Computed values

Crystal	Space group	Theory	Permittivity at 633 nm (ε1)	Permittivity at 633 nm (ε2)
Ir₂Pd₃	R-3m	r²SCAN	-26	25